hydrolytic cleavage of the Si–O bond in aqueous Si(OH)F2-OH, 3 further explicit waters, in pure water, associative path by ωB97M-V/C-PCM//B3LYP-D4 (remark: this method missed its lab check; a lower path may exist) -> Gibbs energy barrier at 25 °C (largest rise from the reactants or any minimum reached first) 75.3 kJ/mol, log10 of the Eyring rate per bond in s⁻¹ (25 °C, in pure water) -0.4
aqueous-phase oxidation of SiH2(OH)-SnH3 (a cluster representing SiGeSn) at the Si-Sn bond by the HO2⁻ ion, 3 further explicit waters, etchant at 1 mol/L, multistep oxidation by PBE0-D3(BJ)/SMD//B3LYP-D4 (remark: this method missed its lab check) -> Gibbs energy barrier at 25 °C (largest rise from the reactants or any minimum reached first) 39.3 kJ/mol, log10 of the Eyring rate per bond in s⁻¹ (25 °C, 1 mol/L of etchant) 5.9
aqueous-phase hydrolysis by H2O of the Si–O bond of the SiO_xN_y model cluster Si(OSiH3)2(NH2)-OSiH3, 3 further explicit waters, in pure water, associative path by r²SCAN-D4/SMD//B3LYP-D4 (remark: this method missed its lab check) -> Gibbs energy barrier at 25 °C (largest rise from the reactants or any minimum reached first) 73.4 kJ/mol, log10 of the Eyring rate per bond in s⁻¹ (25 °C, in pure water) -0.1
the aqueous cleavage of the Si-Ge bond of SiH2(GeH3)-GeH3 (a cluster model of SiGe) by H2F3⁻, 3 further explicit waters, etchant at 1 mol/L, associative path by LC-ωPBE-D3(BJ)/SMD//B3LYP-D4 (remark: this method missed its lab check; ωB97M-V's barriers for Ge and SiGe are far above those from measured etch rates) -> Gibbs energy barrier at 25 °C (largest rise from the reactants or any minimum reached first) 112.2 kJ/mol, log10 of the Eyring rate per bond in s⁻¹ (25 °C, 1 mol/L of etchant) -6.9
the aqueous cleavage of the Si-N bond of Si(OH)3-N(SiH3)2 (a cluster model of silicon nitride) by water (helped by ethylenediamine), 3 further explicit waters, etchant at 1 mol/L, associative path by ωB97M-V/C-PCM//B3LYP-D4 (remark: this method missed its lab check; ωB97M-V's Si-N barriers are far below those from measured etch rates) -> Gibbs energy barrier at 25 °C (largest rise from the reactants or any minimum reached first) 60.4 kJ/mol, log10 of the Eyring rate per bond in s⁻¹ (25 °C, 1 mol/L of etchant) 2.2
H3O⁺-mediated acid hydrolysis of SiCl3-Cl at the silicon–chlorine bond in aqueous media, 3 further explicit waters, etchant at 1 mol/L, an alternative to the lowest path found, associative path by LC-ωPBE-D3(BJ)/SMD//B3LYP-D4 (remark: this method missed its lab check; probably too high, as the hydronium must stay beside the bond) -> Gibbs energy barrier at 25 °C (largest rise from the reactants or any minimum reached first) 91.4 kJ/mol
Ti–O bond cleavage by HF in the titanium silicate cluster model Ti(OH)3-OSi(OH)3 in aqueous solution, 3 further explicit waters, etchant at 1 mol/L, a path on which the metal first binds the new group by PBE0-D3(BJ)/SMD//B3LYP-D4 (remark: this method missed its lab check; the metal has fewer neighbors than in many solids, so may react far more easily than its film; the metal may hold too few waters; ωB97M-V's barriers on metals are below measured ones; forms with a further bridge, which can be much lower, were left out) -> Gibbs energy barrier at 25 °C (largest rise from the reactants or any minimum reached first) 32.6 kJ/mol, log10 of the Eyring rate per bond in s⁻¹ (25 °C, 1 mol/L of etchant) 7.1
Hf–O bond cleavage in Hf(OH)3-OHf(OH)3 (a cluster model of HfO2) by OH⁻ in aqueous solution, 4 further explicit waters, etchant at 1 mol/L, hydrolysis by ωB97M-V/SMD//B3LYP-D4 (remark: this method missed its lab check; the metal has fewer neighbors than in many solids, so may react far more easily than its film; the metal may hold too few waters; ωB97M-V's barriers on metals are below measured ones; forms with a further bridge, which can be much lower, were left out) -> Gibbs energy barrier at 25 °C (largest rise from the reactants or any minimum reached first) 55.1 kJ/mol, log10 of the Eyring rate per bond in s⁻¹ (25 °C, 1 mol/L of etchant) 3.1
aqueous cleavage of the Sn-O bond of Sn(OH)3-OGa(OH)2(H2O) (a cluster model of an oxide of In, Ga, Zn or Sn, such as IGZO or ITO) by water, 3 further explicit waters, in pure water, hydrolysis by PBE0-D3(BJ)/SMD//B3LYP-D4 (remark: this method missed its lab check; the metal has fewer neighbors than in many solids, so may react far more easily than its film; the metal may hold too few waters; ωB97M-V's barriers on metals are below measured ones; forms with a further bridge, which can be much lower, were left out) -> Gibbs energy barrier at 25 °C (largest rise from the reactants or any minimum reached first) 37.4 kJ/mol, log10 of the Eyring rate per bond in s⁻¹ (25 °C, in pure water) 6.2
the aqueous cleavage of the Si-N bond of Si(NH2)3-NHSi(CH3)3 (a cluster model of SiCN) by HF with H3O⁺, 3 further explicit waters, etchant at 1 mol/L, its parts already together, a second alternative to the lowest path found, associative path by ωB97M-V/C-PCM//B3LYP-D4 (remark: this method missed its lab check; ωB97M-V's Si-N barriers are far below those from measured etch rates) -> Gibbs energy barrier at 25 °C (largest rise from the reactants or any minimum reached first) 51.5 kJ/mol
aqueous-phase oxidation of Ge(SiH3)2F-SiH3 (a cluster representing SiGe) at the Ge-Si bond by the HO2⁻ ion, 3 further explicit waters, etchant at 1 mol/L, multistep oxidation by r²SCAN-D4/SMD//B3LYP-D4 (remark: this method missed its lab check; ωB97M-V's barriers for Ge and SiGe are far above those from measured etch rates) -> Gibbs energy barrier at 25 °C (largest rise from the reactants or any minimum reached first, even off the path) 20.8 kJ/mol, log10 of the Eyring rate per bond in s⁻¹ (25 °C, 1 mol/L of etchant) 9.2
the aqueous cleavage of the Si-N bond of Si(NHSiH3)2(OH)-NHSiH3 (a cluster model of silicon nitride) by acid hydrolysis with H3O⁺, 3 further explicit waters, etchant at 1 mol/L, associative path by DLPNO-CCSD(T)/CBS//B3LYP-D4 plus ωB97M-V/SMD solvation (remark: this method missed its lab check; ωB97M-V's Si-N barriers are far below those from measured etch rates) -> Gibbs energy barrier at 25 °C (largest rise from the reactants or any minimum reached first) 49.5 kJ/mol, log10 of the Eyring rate per bond in s⁻¹ (25 °C, 1 mol/L of etchant) 4.1